Calculated properties

[r²SCAN] Rb2PdAsP in P21/m: average distance d_avg from P to the 3 nearest atoms = 2.366 Å, average distance d_avg from As to the 3 nearest atoms = 2.444 Å
[r²SCAN] ordered Cs0.5K0.5CdAs0.5P0.5 in C2/m: average distance d_avg from P to the 3 nearest atoms = 2.551 Å, average distance d_avg from As to the 3 nearest atoms = 2.630 Å
[HSE06] FePTe in P21/c: average distance d_avg from P to the 3 nearest atoms = 2.224 Å